Formula; Case; Functional; Remark; Result
initially unpassivated InP(110) with fluorine adsorbed to an areal density of 10.9 atoms/nm²; simulation cell with a 1.47 nm² cross-section parallel to the surface; r²SCAN+rVV10; a rebuilt layer, which a real surface needn't reach; "mean net atomic charge (Bader) before modification, surface In that gains 2 added F neighbors 0.89 e; q_In from Bader analysis, averaged over surface In with 2 bonded added F, after modification 1.33 e; average initial length of the In–P back bonds left unbroken by the modification, for surface In atoms that bond to 2 added F 2.535 Å; mean In–P back-bond length after modification, intact back bonds of surface In bonded to 2 added F 2.503 Å"
the aqueous cleavage of the Si-O bond of Si(OH)2F-OSiH3 (a cluster model of SiO2) by water (helped by HF); 3 further explicit waters, etchant at 1 mol/L, associative path; r²SCAN-D4/SMD//B3LYP-D4; this method missed its lab check; "G_rel of the reactant complex (RC) at 25 °C, with the infinitely separated reactants set to zero 11.0 kJ mol⁻¹; G(TS1) − G(separated reactants) for Si–O bond formation with H transfer at 25 °C 58.1 kJ mol⁻¹; G_rel of the 1st intermediate (adduct, T = 25 °C, referenced to separated reactants) 48.6 kJ mol⁻¹; ΔG(separated reactants → adduct Int2) at 25 °C 51.5 kJ mol⁻¹; free energy of the third transition state (Si-O bond breaking) with respect to the isolated reactants at 25 °C 55.0 kJ mol⁻¹; Gibbs free energy change from the separated reactants to the product complex at 25 °C 22.1 kJ mol⁻¹"
decomposition of surface-bound CH₃C(O)CHCCHC to surface-bound CH₂C(O)CHCCHC and hydrogen adatom on Ir(111); -; rev-vdW-DF2; this method missed its lab check; energy barrier for the surface reaction from the adsorbed initial state 0.77 eV
4H-polytype SiC(112̄0) otherwise covered by H; "reaction NH3(g) → NH2* + H* (dissociative adsorption; NH2 goes to the Si atom and H to the C atom) at two bonded surface atoms (bare Si and bare C), cell cross-section 1.07 nm² parallel to the surface"; RPBE//r²SCAN+rVV10; r2SCAN+rVV10 missed its lab check on barriers; "E_a from the adsorbed state 0.48 eV; apparent activation energy (TS relative to the separated reactants) -0.33 eV; activation energy of the reverse reaction 2.32 eV"